DFT results

| Formula | Symmetry | Theory | Formation energy referenced to the Fm-3m phases of LaAg2In and LaAg2Mg [meV atom⁻¹] |
|---|---|---|---|
| La2Ag4MgIn | #123 | PET-MAD-S 1.6 (machine-learned potential) | -0.126 |